Within r²SCAN, ScHf$_3$N$_4$ (scandium hafnium nitride) (Pm$\bar{3}$m) is found to have a degree of current spin polarization (negative when minority-spin dominated) of 0.00 %, a lowest Drude plasma frequency in any crystal direction of 8.01 eV, a maximum plasma frequency over all directions of 8.01 eV, a bulk resistivity times mean free path, ρ$_{0λ}$ of 8.3 10⁻¹⁶ Ω m², a ρλ figure of merit along the optimum axis of 8.3 10⁻¹⁶ Ω m² and a ρλ along the worst axis of 8.3 10⁻¹⁶ Ω m².